DFT results

When substitutional W (W$_{\mathrm{Ge}}$) in α-Ge (at the measured lattice, charge -1, spin 1/2, about D2d symmetry) is calculated with PBEsol on HSE06 geometries, the total spin-up minus spin-down population of the Ge atoms is 0.25 electrons and the total spin-up minus spin-down population of the W atoms is 0.75 electrons.